First-principles data

1. orthorhombic B$_2$Hf$_2$In (space group Cmmm, no. 65), (110) face, 12.1 Å thick layer: MS0 D(E) averaged from about 0.2 eV below to about 0.2 eV above E$_F$ 0.366 states/eV per atom